DFT results

Ba3CaTa2O9 (space group P-3m1), +4.5% shear strain between [1-100] and [11-20] by rVV10 => strain energy per atom 7.533 meV/atom, stress in shear 3.547 GPa
Al2GaAgIr2Ti3 (space group Amm2) by SevenNet-l3i5 (machine-learned potential) => G_VRH 34.21 GPa, Young's modulus (Voigt–Reuss–Hill average) 94.24 GPa, isotropic Poisson ratio (VRH) 0.377, polycrystalline longitudinal sound velocity 4.430 km/s, speed of sound (shear waves, polycrystal) 1.966 km/s, Debye temperature from elastic constants 263.0 K
Ni5Nb (space group F-43m), at 2 GPa by DFT (PBEsol) (remark: without LO-TO splitting) => maximum zone-center phonon frequency (no LO-TO splitting) 468 1/cm
Sn4AuNi (space group P4/mmm) by DFT (PBEsol) => elastic constant C33 123.5 GPa, elastic constant C44 5.43 GPa, unscreened plasma energy averaged over polarisation directions 6.621 eV, in-plane Drude plasma frequency 6.629 eV, free-carrier plasma energy in the c direction 6.605 eV, ρ × λ (directional average) 10.61 10⁻¹⁶ Ω m²
Ga2InN3 (space group P3m1), +1.2% biaxial strain in the (0001) plane by DFT (PBEsol) => mean atomic volume 12.9 Å^3/atom
PbCoTi2 (space group F-43m) by SevenNet-0 (machine-learned potential) => elastic constant C11 117.9 GPa, elastic constant C12 121.9 GPa, elastic constant C44 5.44 GPa
RhMnHf2 (space group P4/mmm) by hybrid DFT (HSE06) => mean atomic volume 16.4 Å^3/atom
MgTiPtIr (space group F-43m) by HSE12s => near-Fermi-level density of states (DOS, window half-width ≈ 0.2 eV) 0.529 states/eV per atom, average Fermi velocity 5.419 10⁵ m/s